compound	case	method	remark	result
the gas-phase dissociative electron attachment e⁻ + Re(O)Me → ReO⁻ + CH3	-	CCSD(T)//ωB97X-D3(BJ)	not checked against measurements; some of this molecule's thresholds have a large triples correction	thermodynamic threshold energy at 0 K 1.67 eV
H interstitial in an amorphous In-Ga mixed oxide (In:Ga = 3:1 by moles of metal)	model 4 (180 atoms/cell)	r2SCAN meta-GGA	a learned potential made the glass; not checked against measurements	mean ΔE over all O sites (reference: most stable form found), charge +1 0.60 eV; root-mean-square deviation of the site energy from its mean over all O sites, q = +1 0.35 eV